Within r2SCAN meta-GGA, Bi2Hf46O94(O2) in Imm2, No. 44 is found to have a D_calc of 10.41 g/cm^3, a decomposition energy (negative if stable) of 64 meV per atom and an E_coh per atom of 7.58 eV/atom.
Within r2SCAN meta-GGA, La2AgPO2 in C2/m, No. 12 is found to have a D_calc of 5.51 g/cm^3, a decomposition energy (negative if stable) of 128 meV per atom and an E_coh per atom of 5.66 eV/atom.
Sn5V6O24 in R3 was studied in r2SCAN meta-GGA, where its D_calc equals 3.79 g/cm^3, its decomposition energy (negative if stable) equals 44 meV per atom and its E_coh per atom equals 5.39 eV/atom.
Ta2N3 in C2/m (no spin) was studied in r2SCAN meta-GGA, where its D_calc equals 11.28 g/cm^3, its E_coh per atom equals 7.23 eV/atom and its density of states at the Fermi level equals 0.135 per eV per atom.
tantalum cobalt gallium antimonide (Ta2Co2GaSb) in Pmc2_1, No. 26 was studied in r²SCAN+rVV10, where its D_calc equals 12.23 g/cm^3, its decomposition energy (negative if stable) equals 254 meV per atom, its E_coh per atom equals 5.51 eV/atom and its density of states at the Fermi level equals 0.38 per eV per atom.
Within r2SCAN meta-GGA, Rb4SiO4 in I-4, No. 82 (NSP calculation) is found to have a D_calc of 3.84 g/cm^3 and an E_coh per atom of 4.19 eV/atom.
Within r²SCAN+rVV10, strontium calcium vanadium oxide (Sr2Ca3V3O13) in P-1, No. 2 is found to have a D_calc of 3.76 g/cm^3, a decomposition energy (negative if stable) of -5 meV per atom and an E_coh per atom of 6.06 eV/atom.
LiCu2Al intermetallic in Fm-3m, No. 225 was studied in r2SCAN meta-GGA, where its D_calc equals 5.39 g/cm^3, its E_coh per atom equals 3.45 eV/atom and its density of states at the Fermi level equals 0.265 per eV per atom.